First-principles data

Compound  Space group  Functional  Lattice constant a [Å]  Lattice constant c [Å]  Density [g/cm³]  Mean distance to the nearest neighbour [Å]
As<sub>2</sub>Cl<sub>2</sub>NbSb  P-6m2, hexagonal  PBE+D3(BJ)  3.280  13.58  5.714  2.753